Computed values

Compound & Case & Theory & Remark & ΔE$_{TS}$ (vs. separated reactants) [eV] & ΔE‡ (from the adsorbed state) [eV] & ΔE$_{TS}$, inhibited minus uninhibited surface, each at its best site [eV] & Reaction energy from the separated reactants to the adsorbed products [eV] \\
\hline
bare W(110) & reaction HfCl4 → HfCl3* + Cl* at a full inhibitor layer of (dimethylamino)dimethyl(3,3,3-trifluoropropyl)silane (bound by SiMe2(C2H4CF3)(NMe2) → SiC6H13NF3* + CH3*; 1.3 per nm²), 1.48 nm² cell & rev-vdW-DF2//r²SCAN+rVV10 & not checked against measurements; the inhibitors move aside, over an unknown barrier & -1.46 & 0.11 & 1.16 & -1.59 \\